Simulation summary

formula & method & remark & static k value \\
\hline
amorphous ZTO (Sn:Zn = 78:22) & r²SCAN & a learned potential made the glass & 14.1 \\
amorphous Sn64Al17Zn13Hf6 oxide & r²SCAN & a learned potential made the glass & 15.4 \\
amorphous tantalum titanium oxide (Ti/(Ta+Ti) = 0.4) & r²SCAN & a learned potential made the glass & 23.8 \\
amorphous AlHfON (23.6 at.% Al, 18.5 at.% Hf, 29 at.% O and 29 at.% N) & r²SCAN & a learned potential made the glass & 16.0 \\
amorphous IGTO (Sn:In:Ga = 63:24:13) & r²SCAN & a learned potential made the glass & 14.3 \\
amorphous HfSiON (20 at.% Hf, 16.3 at.% Si, 45.9 at.% O and 17.8 at.% N) & r²SCAN & a learned potential made the glass & 12.7 \\
amorphous SiCaON (38.5 at.% Si, 3.3 at.% Ca, 14 at.% O and 44.2 at.% N) & r²SCAN & a learned potential made the glass & 8.75 \\
amorphous Hf54Sc25Zr21 oxide & r²SCAN & a learned potential made the glass & 21.7 \\
amorphous hafnium strontium titanium oxide (Sr/(Hf+Sr+Ti) = 0.22, Ti/(Hf+Sr+Ti) = 0.11) & r²SCAN & a learned potential made the glass & 18.3 \\
amorphous Sb-Se-Te (32 at.% Se and 28 at.% Te, balance Sb) & r²SCAN & a learned potential made the glass & 38.5 \\
amorphous silicon magnesium aluminum oxide (Mg/(Si+Mg+Al) = 0.32, Al/(Si+Mg+Al) = 0.13) & r²SCAN & a learned potential made the glass & 6.29 \\
amorphous Si$_{0.5}$C$_{0.293}$N$_{0.207}$:H (18 at.% H, 2.388 g/cc) & r²SCAN & a learned potential made the glass & 8.32 \\
amorphous Ta82Hf18 oxide & r²SCAN & a learned potential made the glass & 18.7 \\
amorphous Zr-Te-O (cation ratio Zr:Te = 50:50) & r²SCAN & a learned potential made the glass & 18.6 \\
amorphous Si67Al33 oxynitride with 25% N & r²SCAN & a learned potential made the glass & 6.32 \\
amorphous aluminum hafnium scandium tantalum oxide (Hf/(Al+Hf+Sc+Ta) = 0.41, Sc/(Al+Hf+Sc+Ta) = 0.11, Ta/(Al+Hf+Sc+Ta) = 0.05) & r²SCAN & a learned potential made the glass & 15.7 \\